Computed values

LAK + Boltzmann transport with a constant mean free path gives In<sub>2</sub>NiCa (space group Cmcm) (r2SCAN-relaxed structure, a < c < b) (remark: the same calculation in r2SCAN missed its lab check) an apparent carrier density from the size of the mean Hall coefficient at 295 K of 10.9 ×10²² cm⁻³ and a Hall mobility at 295 K per nm of mean free path of 0.393 cm²/(V s).